First-principles data

| Compound | System | Functional | Remark | Transition-state energy (relative to the separated reactants) [eV] | Activation barrier (from the adsorbed state) [eV] | Shift of the transition-state energy by the inhibitor (inhibited less uninhibited surface, each at its best site) [eV] | Reaction energy (from the separated reactants to the adsorbed products) [eV] |
|---|---|---|---|---|---|---|---|
| methylated amorphous SiO2 as a model for SiOCH, with 2.8 Si–CH3 nm⁻² and 1.4 OH nm⁻² | reaction O-H* + Ru(tmm)(CO)3 → O-Ru(CO)3(tmm·H)* (Ru(tmm)(CO)3 = tricarbonyl(trimethylenemethane)ruthenium) at a full inhibitor layer of acetic acid (bound by AcOH + OH* → C2H3O2* + H2O; 0.7 per nm²), in-plane cell area 1.45 nm² | r²SCAN+rVV10 | not checked against measurements; one patch of a glass that a learned potential made; the slab may have a lower form | 2.04 | 2.56 | 1.59 | 1.09 |